With r2SCAN+rVV10, we obtain for the reaction OH* + tBuOH → OtBu* + H2O (surface group's replacement) on α-cristobalite SiO$_{2}$(101) at a hydroxyl coverage of 4.9 nm⁻² (one OH per silanol Si) (1.63 nm² cell) a highest occupied level of the slab (after the step, with any gaseous product gone, relative to vacuum) of -7.38 eV, a lowest unoccupied level of the slab (after the step, with any gaseous product gone, relative to vacuum) of -1.30 eV and a change in the cell's outward dipole (after the step, with any gaseous product gone, from the surface before the step) of 0.27 e Å.